Computed values

r2SCAN run on Ti2PdNiSi2 (P21/m) finished: cell volume per atom = 14 Å^3/atom
PBE+D3(BJ) run on ordered GaSe0.25S0.75 (P3m1), +1.5% (0001) biaxial strain, out-of-plane dimension fixed (remark: doubtful) finished: strain energy = 3.532 meV/atom
PBE run on Cd3Zn5S5Se3 (Cm) finished: hole effective mass (harmonic mean over directions) = 0.353 m₀
PET-OMAD-S (machine-learned potential) run on L10 NiCu (P4/mmm) finished: lowest zone-centre optic mode frequency (negative when imaginary) = 193.5 cm-1
PBEsol run on In3Al4P3As4 (R3m), biaxial ε_∥ = -0.8%, (0001) plane (remark: doubtful) finished: CBM effective mass = 0.09 m₀
LDA run on NiAl7 (I4/mmm) finished: theoretical VBM–CBM gap = 0.0 eV
PBEsol run on NaLiFe2F6 (Amm2), uniaxial [001] strain of +1% finished: theoretical VBM–CBM gap = 0.0 eV
MACE-MPA-0 (machine-learned potential) run on Y2CuO4 (I4/mmm), P = 4 GPa finished: cell volume per atom = 12 Å^3/atom
WC run on ScB4N5 (R3m), in the unit cell of AlB4N5 finished: theoretical lowest direct bandgap = 2.522 eV
PET-OMat-S (machine-learned potential) run on NaLaSbI (P4/mmm) finished: ΔH_f = -1.2 eV/atom
vdW-DF2 run on HfTi2GeO8 (Cm) finished: cell volume per atom = 13 Å^3/atom
LDA run on In6Ga2Te7S (Amm2) (remark: doubtful: it includes the strain energy of another functional's geometry) finished: ΔH_f = -0.2 eV/atom
PBE run on cubic PbZrO3 (Pm-3m) (remark: without LO-TO splitting) finished: top zone-centre optical mode = 520 cm-1
PBEsol run on PdCd3 (Pm-3m) finished: cell volume per atom = 18 Å^3/atom
GW (G₀W₀@PBE) run on ordered Sc0.25Al0.75N (P3m1) finished: theoretical lowest direct bandgap = 4.430 eV
PBEsol run on HfNbP2 (P-6m2), +0.75% uniaxial strain along [1-100] finished: average DOS within approximately ±0.2 eV of the Fermi level = 0.428 states/eV per atom, strain energy = 0.502 meV/atom, uniaxial stress (tension positive) = 1.311 GPa